First-principles data

reaction CH2CHC* + O* → CHCHC* + OH* on the Ir(211) surface by optB88-vdW//rev-vdW-DF2 (remark: the same calculation in rev-vdW-DF2 missed its lab check) => activation barrier from the separately adsorbed reactants 1.67 eV
TiHCpCl2 adsorbed on Al-terminated Al3Ti(110) by r²SCAN+rVV10//rev-vdW-DF2 (remark: the same calculation in rev-vdW-DF2 missed its lab check; may include the slab's own magnetism) => formation energy (against Ti(s), CH4(g), HCl(g) and H2(g)) 0.77 eV